[optB86b-vdW on r2SCAN geometries] nickel disilicide (NiSi2) (Fm-3m, #225), dissolved Pt, Δμ_i ≤ 0 and vacancy E_f ≥ 0 as the only bounds on the rich limits, no limits from other compounds (remark: the same calculation in r2SCAN missed its lab check; may not be converged with the cell's size; this route is in doubt): equilibrium activation energy of diffusion by Si vacancies, from its most stable site (Ni-rich) = 2.01 eV, equilibrium activation energy of diffusion by Si vacancies, from its most stable site (Si-rich) = 2.50 eV
[RPBE on r2SCAN geometries] tantalum disilicide (TaSi2) (P6_222, #180), dissolved Cd, Δμ_i ≤ 0 and vacancy E_f ≥ 0 as the only bounds on the rich limits, no limits from other compounds (remark: the same calculation in r2SCAN missed its lab check): equilibrium activation energy of diffusion by Si vacancies, from its most stable site (Ta-rich) = 1.94 eV, equilibrium activation energy of diffusion by Si vacancies, from its most stable site (Si-rich) = 2.61 eV
[optB86b-vdW on r2SCAN geometries] zirconium disilicide (ZrSi2) (Cmcm, #63), dissolved Ge, Δμ_i ≤ 0 and vacancy E_f ≥ 0 as the only bounds on the rich limits, no limits from other compounds (remark: the same calculation in r2SCAN missed its lab check): equilibrium activation energy of diffusion by Si vacancies, from its most stable site (Zr-rich) = 1.05 eV, equilibrium activation energy of diffusion by Si vacancies, from its most stable site (Si-rich) = 2.05 eV
[optB86b-vdW on r2SCAN geometries] ruthenium monosilicide (RuSi) (Pm-3m, #221), dissolved Y, Δμ_i ≤ 0 and vacancy E_f ≥ 0 as the only bounds on the rich limits, no limits from other compounds (remark: the same calculation in r2SCAN missed its lab check): equilibrium activation energy of diffusion by Si vacancies, from its most stable site (Ru-rich) = 2.39 eV, equilibrium activation energy of diffusion by Si vacancies, from its most stable site (Si-rich) = 2.99 eV